Calculations on gaseous VH(OEt)3 (name: triethoxohydridovanadium) with binary-encounter-Bethe (BEB) theory on Hartree-Fock orbitals with an ωB97M-V threshold (remark: not checked against measurements) yield a peak total electron-impact ionization cross section of 23.4 Å² and an electron energy at the peak of the ionization cross section of 84 eV.
With binary-encounter-Bethe (BEB) theory on G0W0 levels//ωB97X-D3(BJ), we obtain for gaseous GeMe2Br2 (name: dibromodimethylgermane) (remark: this method missed its lab check) a peak total electron-impact ionization cross section of 18.3 Å².